Simulation summary

Task: estimate the r²SCAN result for Al$_{4}$PtB [#141].
Answer: platinum electric field gradient (V$_{zz}$) 5.75 ×10²¹ V/m² and EFG asymmetry parameter η at the Pt site 0.00

Q: What does r²SCAN give for Al$_{2}$GaIr$_{2}$NiTi$_{3}$ [#38]?
A: The iridium electric field gradient (V$_{zz}$) is 26.5 ×10²¹ V/m² and the EFG asymmetry parameter η at the Ir site is 0.26.

Q: What does r²SCAN give for Zn$_{2}$Ir [#123]?
A: The iridium electric field gradient (V$_{zz}$) is -32.5 ×10²¹ V/m², the EFG asymmetry parameter η at the Ir site is 0.00, the unsigned quadrupole coupling constant (QCC) of Ir is 642 MHz and the highest Ir NQR frequency is 321 MHz.

Task: estimate the r²SCAN result for PtTi$_{4}$C$_{2}$ [#63].
Answer: platinum electric field gradient (V$_{zz}$) -27.7 ×10²¹ V/m² and EFG asymmetry parameter η at the Pt site 0.86

Task: estimate the r²SCAN result for YGaIrO6 [P-31c].
Answer: iridium electric field gradient (V$_{zz}$) 3.41 ×10²¹ V/m², EFG asymmetry parameter η at the Ir site 0.36, unsigned quadrupole coupling constant (QCC) of Ir 67.4 MHz and highest Ir NQR frequency 34.4 MHz

Task: estimate the r²SCAN result for InPd$_{2}$RhBa$_{8}$ [#10].
Answer: rhodium electric field gradient (V$_{zz}$) -1.47 ×10²¹ V/m², EFG asymmetry parameter η at the Rh site 0.90, palladium electric field gradient (V$_{zz}$) -3.06 ×10²¹ V/m², EFG asymmetry parameter η at the Pd site 0.43, unsigned quadrupole coupling constant (QCC) of Pd 48.8 MHz and highest Pd NQR frequency 14.1 MHz

Task: estimate the r²SCAN result for AuPd$_{3}$Ca$_{2}$Sb$_{4}$ [#115].
Answer: gold electric field gradient (V$_{zz}$) -3.73 ×10²¹ V/m² and EFG asymmetry parameter η at the Au site 0.00

Q: What does r²SCAN give for AuScAs$_{2}$ [#129]?
A: The gold electric field gradient (V$_{zz}$) is 10.3 ×10²¹ V/m² and the EFG asymmetry parameter η at the Au site is 0.00.

Task: estimate the r²SCAN result for AuNi$_{4}$Y$_{2}$As$_{3}$ [#115].
Answer: gold electric field gradient (V$_{zz}$) -5.62 ×10²¹ V/m², EFG asymmetry parameter η at the Au site 0.00, unsigned quadrupole coupling constant (QCC) of Au 74.4 MHz and highest Au NQR frequency 37.2 MHz

Q: What does r²SCAN give for Ga$_{5}$IrMg [#123]?
A: The iridium electric field gradient (V$_{zz}$) is 10.3 ×10²¹ V/m² and the EFG asymmetry parameter η at the Ir site is 0.00.

Q: What does r²SCAN give for Pt$_{2}$Rh$_{3}$Ni$_{3}$ [#47]?
A: The platinum electric field gradient (V$_{zz}$) is -3.47 ×10²¹ V/m² and the EFG asymmetry parameter η at the Pt site is 0.02.

Task: estimate the r²SCAN result for Pt$_{4}$MnW [#123].
Answer: tungsten electric field gradient (V$_{zz}$) 5.16 ×10²¹ V/m²